WNiP2(10-14) (space group P6_3/mmc, #194) by DFT-r2SCAN => ΔE_ads of undissociated H2S at the r²SCAN level -0.90 eV
Mg5Pd6Bi(010) (space group Cmmm, #65) by DFT-r2SCAN => ΔE_ads of undissociated H2S at the r²SCAN level -0.35 eV
osbornite (titanium(III) nitride), (100) surface plane by DFT-r2SCAN => ΔE_ads of undissociated H2S at the r²SCAN level -0.35 eV
TmNiB4(211) (space group Pbam, #55) by DFT-r2SCAN => ΔE_ads of undissociated H2S at the r²SCAN level -0.74 eV
RaPd2P4(211) (space group I4/mmm, #139) by DFT-r2SCAN => ΔE_ads of undissociated H2S at the r²SCAN level -0.48 eV
La2Pd3Sn5(101) (space group Ibam, #72) by DFT-r2SCAN => ΔE_ads of undissociated H2S at the r²SCAN level -0.60 eV
PrPdHg5(112) (space group P4/mmm, #123) by DFT-r2SCAN => ΔE_ads of undissociated H2S at the r²SCAN level -0.61 eV
Pd2Au5Zn(201) (space group Pbam, #55) by DFT-r2SCAN => ΔE_ads of undissociated H2S at the r²SCAN level -0.76 eV
L10 NiPt(101) by DFT-r2SCAN => ΔE_ads of undissociated H2S at the r²SCAN level -0.57 eV
Pd4Au3Zn(110) (space group P4/mmm, #123) by DFT-r2SCAN => ΔE_ads of undissociated H2S at the r²SCAN level -0.83 eV
NdPd2Ge(201) (space group Pnma, #62) by DFT-r2SCAN => ΔE_ads of undissociated H2S at the r²SCAN level -0.75 eV
PrNiIn(11-21) (space group P-62m, #189) by DFT-r2SCAN => ΔE_ads of undissociated H2S at the r²SCAN level -0.83 eV